Compound  Symmetry  System  Method  Remark  ²⁹Si a_iso [MHz]  Anisotropic part b of the silicon-29 hyperfine interaction (where A∥ = a + 2b) [MHz]
Si  -  point defect Zn(Si), charge 0, spin 1, about C3v symmetry, nucleus: Si with 4 Si at 2.34 to 2.36 Å, 3.81 Å from the atom with the most spin, mean of 3 alike  r2SCAN on HSE06 geometries  the ground state is unsure; sensitive to the k-mesh; the isotropic part lacks core polarization  -3.34  -1.27
α-quartz SiO2  #154  B(Si)–Cu(i), charge +1, spin 1/2, about C1 symmetry, nucleus: Si with 4 O at 1.58 to 1.65 Å, 2.78 Å from the atom with the most spin  HSE06  the isotropic part lacks core polarization  3.04  0.61